[r²SCAN+rVV10] C20H22AuF6N2O6Sb in P-1: electron effective mass m* = 2.60 m₀
[r²SCAN] FrF5 in C2/c: electron effective mass m* = 1.10 m₀
[r²SCAN+rVV10] C16H12N6O2 in P2_1/c: electron effective mass m* = 2.00 m₀
[r²SCAN] KGdTa2O7 in P4/mmm: electron effective mass m* = 0.55 m₀
[r²SCAN+rVV10] RbNbCl6 in R-3: electron effective mass m* = 3.80 m₀
[r²SCAN] Ti2Rh2SbAs in Pm: electron effective mass m* = 0.74 m₀
[r²SCAN] LiTaO3 in P4/mbm: electron effective mass m* = 0.47 m₀
[r²SCAN] RbBaAlH6 in F-43m: electron effective mass m* = 0.43 m₀
[r²SCAN+rVV10] RbNaPuBr6 in P-31c: electron effective mass m* = 38.00 m₀
[r²SCAN] LuAl3C3 in P6_3/mmc: electron effective mass m* = 0.31 m₀
[r²SCAN+rVV10] C11H12F6 in P-1: electron effective mass m* = 19.00 m₀
[r²SCAN+U] RbVOF3 in Pbam: electron effective mass m* = 8.90 m₀
[r²SCAN] Na2PbZnF8 in Cmmm: electron effective mass m* = 1.10 m₀
[r²SCAN+U+rVV10] K2TlCrCl6 in P2_1/c: electron effective mass m* = 30.00 m₀
[r²SCAN+rVV10] C9H14Cl3HgN in Ama2: electron effective mass m* = 1.80 m₀
[r²SCAN] NaSr3IrO6 in R-3c: electron effective mass m* = 3.60 m₀
[r²SCAN] Rb2Li3GaO4 in Ibam: electron effective mass m* = 0.44 m₀
[r²SCAN] LiCuPuSe3 in Cmcm: electron effective mass m* = 11.00 m₀
[r²SCAN+rVV10] Rb4LaNd3Se8 in R-3m: electron effective mass m* = 0.61 m₀
[r²SCAN] CsCuBrF2 in Cmcm: electron effective mass m* = 3.30 m₀
[r²SCAN+rVV10] C14H20N6NiS4 in P-1: electron effective mass m* = 7.80 m₀
[r²SCAN+rVV10] C7H7NO in P2_1/c: electron effective mass m* = 3.70 m₀
[r²SCAN+rVV10] CsTl2Zn2Cl7 in R32: electron effective mass m* = 0.90 m₀
[r²SCAN] Cs2Ru(NO)(C2O4)Cl3 in P-1: electron effective mass m* = 11.00 m₀